DFT results

Formula & System & Functional & Remark & Result \\
\hline
a-Si$_3$N$_4$ slab terminated by NH$_2$ (4.3 nm⁻²) and NH (4.3 nm⁻²) & reaction Ru(dmbd)(CO)3 → Ru(dmbd)(CO)2* + CO (Ru(dmbd)(CO)3 = tricarbonyl(2,3-dimethylbutadiene)ruthenium), 1.16 nm² supercell, gas pressure 10 Pa & transition-state theory on r2SCAN+rVV10 & this method missed its lab check on sticking probabilities; its edge-sharing tetrahedra may be unusually reactive; one patch of a glass that a learned potential made; the slab has a lower form & Arrhenius E$_a$ of the reaction from the adsorbed state at 250 °C 1.75 eV; base-10 logarithm of the Arrhenius A factor for reaction from the adsorbed precursor state in s⁻¹ at 250 °C 13.6; log10 of the first-order rate constant for reaction of the adsorbed species, in s⁻¹, at 250 °C -3.2; log10 of the rate constant of the reverse reaction in s⁻¹ at 250 °C 4.1; lg of the reactive collision probability at the surface at 250 °C -14.6 \\
chlorinated monoclinic HfO$_2$(-111) slab with a terminal Cl density of 2.3 nm⁻² and a bridging Cl density of 6.9 nm⁻² & reaction Cl* + BuSH → SBu* + HCl (BuSH = butanethiol), 1.31 nm² supercell, gas pressure 10 Pa & transition-state theory on HSE06-D3(BJ)//r2SCAN+rVV10 & r2SCAN+rVV10 missed its lab check on sticking probabilities; includes the strain of a crowded layer & Arrhenius E$_a$ of the reaction from the adsorbed state at 250 °C 1.63 eV; log10 of the first-order rate constant for reaction of the adsorbed species, in s⁻¹, at 250 °C -4.7; log10 of the rate constant of the reverse reaction in s⁻¹ at 250 °C 1.0; lg of the reactive collision probability at the surface at 250 °C -16.4 \\
amorphous Al2O3 with 7.2 OH per nm² & reaction O-H* + WCl5 → O-WCl4* + HCl at a full inhibitor layer of acetylacetone (enol) (bound by Hacac + OH* → C5H7O2* + H2O; 3.6 per nm²), less one molecule per cell,, 1.11 nm² cell, gas at 10 Pa & transition-state theory on rev-vdW-DF2//r2SCAN+rVV10 & not checked against measurements; from a constrained structure, not a true saddle; one patch of a glass that a learned potential made; the slab has a lower form; the top may be a constrained point on the way into the layer; with estimated vibrations & Arrhenius E$_a$ of the reaction from the adsorbed state at 400 °C 0.63 eV; log10 of the first-order rate constant for reaction of the adsorbed species, in s⁻¹, at 400 °C 8.5; lg of the reactive collision probability at the surface at 400 °C -3.8 \\
clean Cu(111) & reaction [C2F3O2]* + Ru(tmm)(CO)3 → [C2F3O2]Ru(tmm)(CO)2* + CO (Ru(tmm)(CO)3 = tricarbonyl(trimethylenemethane)ruthenium) at a full inhibitor layer of CF3COOH (bound by CF3COOH → C2O2F3* + ½ H2; 6.1 per nm²), 1.48 nm² supercell, gas pressure 10 Pa & transition-state theory on r2SCAN+rVV10 & not checked against measurements; a higher saddle may lie on the way; a spectator ligand has slipped on or left its metal; with estimated vibrations & Arrhenius E$_a$ of the reaction from the adsorbed state at 250 °C 2.66 eV; base-10 logarithm of the Arrhenius A factor for reaction from the adsorbed precursor state in s⁻¹ at 250 °C 13.0; log10 of the first-order rate constant for reaction of the adsorbed species, in s⁻¹, at 250 °C -12.6; log10 of the rate constant of the reverse reaction in s⁻¹ at 250 °C 10.8; lg of the reactive collision probability at the surface at 250 °C -28.0 \\